Simulation summary

| Compound | System | Method | Remark | Result |
|---|---|---|---|---|
| A-La$_{2}$O$_{3}$ | substitutional nitrogen impurity at the oxygen site, charge +4, at a 4-fold site of O, C1 but nearly Cs symmetry | RPBE at r2SCAN's lattice | - | mean distance from N to 2 O neighbours (for the defect's N) 1.380 Å |
| bixbyite Y$_{2}$O$_{3}$ | substitutional nitrogen impurity at the oxygen site next to a missing yttrium atom, charge +2, C1 symmetry | r2SCAN meta-GGA | - | mean distance from N to 2 O neighbours (for the defect's N) 1.262 Å; net spin moment 0 μB |
| m-ZrO$_{2}$ | substitutional nitrogen impurity at the oxygen site next to a substitutional yttrium impurity at the zirconium site, charge +4, at a 3-fold site of O, C1 symmetry | r2SCAN meta-GGA | the structure may be metastable in r2SCAN | mean distance from N to 2 O neighbours (for the defect's N) 1.263 Å; net spin moment 0 μB |